Calculations on Au2SnBi (space group No. 8) with GGA-PBEsol yield a ΔEf of -0.14 eV atom⁻¹.

With HSE, we obtain for InAlTe2 (space group No. 166) (remark: doubtful: it includes the strain energy of another functional's geometry) a ΔEf of -0.36 eV atom⁻¹.

With HSE, we obtain for Ni9ZnSb2 (space group No. 123) (remark: doubtful) a ΔEf of -0.18 eV atom⁻¹.

Calculations on CsKWBr6 (space group No. 216) with PET-OMat-S (machine-learned potential) yield a ΔEf of -1.22 eV atom⁻¹.

Calculations on CaLiGa3 (space group No. 119) with PET-MAD-S 1.6 (machine-learned potential) yield a ΔEf of -0.48 eV atom⁻¹.

Calculations on Cd2Zn4Se3S3 (space group P1) with r²SCAN yield a ΔEf of -0.85 eV atom⁻¹.

With r²SCAN, we obtain for Ru4Ni5 (space group No. 87) (remark: doubtful) a ΔEf of 0.24 eV atom⁻¹.

Calculations on CoAu5Al2Bi2 (space group No. 156) with r²SCAN yield a ΔEf of 0.01 eV atom⁻¹.

Calculations on Hf3Ta2Se9Te (space group No. 156) with rVV10 yield a ΔEf of -0.99 eV atom⁻¹.

With r²SCAN+rVV10, we obtain for Tl2PbBr4 (space group No. 12) (remark: doubtful: it includes the strain energy of another functional's geometry) a ΔEf of -1.14 eV atom⁻¹.

Calculations on KAsS3 (space group No. 71) with PET-MAD-S 1.6 (machine-learned potential) yield a ΔEf of -0.60 eV atom⁻¹.

Calculations on In8As7Sb (space group P-4m2) with DFT-LDA (remark: doubtful: it includes the strain energy of another functional's geometry) yield a ΔEf of -0.20 eV atom⁻¹.

Calculations on O1-NiO2 (space group P-3m1) with r²SCAN+rVV10 yield a ΔEf of -0.93 eV atom⁻¹.

With r²SCAN, we obtain for MoPtTi (space group Cmmm) a ΔEf of -0.47 eV atom⁻¹.

Calculations on Ti4Ge2SnPb (space group No. 10) with r²SCAN yield a ΔEf of -0.30 eV atom⁻¹.

Calculations on Hf3S5Se (space group Cm) with rev-vdW-DF2 yield a ΔEf of -1.66 eV atom⁻¹.